{"compound": "CsLiMoO4", "space_group": "P3", "system": "element: Li, temperature: 600, vacancies: 2", "method": "PET-MAD, by classical dynamics", "remark": "an upper limit", "log10 of the Li tracer diffusion coefficient (or its upper bound) at 600 K with 2% Li vacancies, from MD with a universal interatomic potential [cm²/s]": -6.83, "log₁₀ Li-ion conductivity (or upper bound) at 600 K with 2% Li vacancies from MD with a universal interatomic potential [S/cm]": -2.53}